A Zr atom (bonded to 6 O at 2.00 to 2.40 Å and 1 Al at 3.20 Å; 2.0 Å from the defect's centre; 0.4 Å into the amorphous ZrO2 from the interface) at an O vacancy (charge +1; spin moment 1 μB; 0.5 Å into the amorphous Al2O3 from the interface) in a stack of amorphous ZrO2 on amorphous Al2O3 was studied in r2SCAN ΔSCF on HSE06 geometries (remark: atoms' shifts narrowly missed their lab check; one small model of the interface; the mean of any spin-split line), where its Zr 3d binding energy shift with respect to the same atom without the defect equals -0.29 eV.

A Zr atom (bonded to 6 O at 2.06 to 2.21 Å and 1 F at 2.07 Å; bonded to the added F; 1.6 Å into the orthorhombic Hf0.5Zr0.5O2 from the interface) at an O vacancy with added F (charge +1; 0.7 Å into the orthorhombic Hf0.5Zr0.5O2 from the interface) in a stack of orthorhombic Hf0.5Zr0.5O2(100) film on an amorphous SiO2 substrate was studied in r2SCAN ΔSCF on HSE06 geometries (remark: atoms' shifts narrowly missed their lab check; one small model of the interface; the alloy is an ordered stand-in), where its Zr 3d binding energy shift with respect to the same atom without the defect equals 0.79 eV.

Within r2SCAN ΔSCF, Zn on Al's site next to Zr on Al's site in α-Al2O3 (space group R-3c) (charge 0, atom: Zr with 6 O at 2.03 to 2.07 Å, part of the defect) (remark: such values missed their lab check, which had only other elements) is found to have a Zr 3d BE shift referenced to the zirconium-on-aluminum defect with charge +1 of -0.74 eV, a Zr 3d initial-state CLS vs. Zr_Al (q = +1) of -0.76 eV and a final-state contribution to the Zr 3d core-level shift relative to Zr on the Al site in charge state +1 of 0.02 eV.

Within PBEsol ΔSCF on r2SCAN geometries, a nearest-neighbor Ca_{Hf}–Zr_{Hf} pair in monoclinic hafnium oxide (space group No. 14) (charge -2, atom: Zr with 7 O at 1.96 to 2.30 Å, part of the defect) (remark: such values missed their lab check, which had only other elements) is found to have a Zr 3d BE shift referenced to the zirconium-on-hafnium defect with charge 0 of -0.58 eV.